Simulation summary

## zinc-blende CdS (space group No. 216), interstitial Li, under the most favourable growth conditions for the dopant, Δμ_Li = -1.46 eV relative to the elemental phase
r²SCAN with HSE06 band edges results
remark: a lower state may be missing; not checked against measurements
defect formation energy of the +1 charge state for E_F at the valence band edge: -1.41 eV
midgap formation energy: -0.36 eV

## ordered Mg0.125Zn0.875Se (space group No. 216), interstitial Au, ordered alloy, under the most favorable growth conditions for the defect, Δμ_Au = 0 eV relative to the elemental phase
r²SCAN with HSE06 band edges results
remark: a lower state may be missing; not checked against measurements
defect formation energy of the +1 charge state for E_F at the valence band edge: 0.66 eV
defect formation energy of the 0 charge state for E_F at the valence band edge: 3.03 eV
defect formation energy of the -1 charge state for E_F at the valence band edge: 5.43 eV
midgap formation energy: 1.90 eV